Simulation summary

* CuAlSn2 (space group P2_1): DFT-r2SCAN calculated density 5.65 g cm⁻³, E_hull (compound itself excluded from the hull) 55 meV per atom, crystal binding energy relative to isolated atoms 3.57 eV/atom, N(EF) 0.12 per eV per atom
* ScSbF6 (space group C2): r²SCAN+rVV10 net magnetization 0.0 μB/atom
* ScMoN2 (space group R-3m), nonmagnetic calculation: DFT-r2SCAN formation enthalpy -1.3 eV/atom
* La2Be2GaGe (space group P6_3mc), (0001) face: DFT-r2SCAN surface energy γ 1.4 J/m²